First-principles data

CsHS3 (#4) | HSE06 | formation energy: -0.52 eV/atom
GaAl3N4 (#31) | PET-OMAD-S (machine-learned potential) | formation energy: -1.27 eV/atom
MgZn2C3N6 (#12) | PBEsol | atomic volume: 10.6 Å³/atom
Nb3TiCN2 (#71) | r2SCAN+rVV10 | atomic volume: 11.9 Å³/atom
Ba2TiPtO6 (#225), cell parameters taken from Ba2ZrPtO6 | M05 | calculated smallest direct gap: 3.427 eV
Si6GeC5 (#157) | r2SCAN | calculated smallest direct gap: 1.861 eV
Fe3Co4Ge (#123), under 8 GPa | SevenNet-l3i5 (machine-learned potential) (remark: without LO-TO splitting) | highest phonon wavenumber at q = 0 (without LO–TO splitting): 269 cm-1
Al2PAs (#156), (0001) biaxial strain, ε = -2.4% | GFN1-xTB (tight binding) | energy relative to the unstrained structure: 12.35 meV atom⁻¹ | average of the two in-plane principal stresses (tension taken as positive): -4.003 GPa